{"formula": "cubic BaTiO3", "lab value": "band gap = 3.41 eV (thermal gap from high-temperature equilibrium conductivity (above 600 C), conductivity minimum vs PO2)", "xc": "QSGW", "computed electronic band gap [eV]": 3.96}
{"formula": "Fe5Ni4Si3", "sg": "Imm2, #44", "case": "ordered Imm2 structure with 67% unlike-atom pairs", "xc": "N12", "total magnetic moment per atom [μ_B/atom]": 0.95}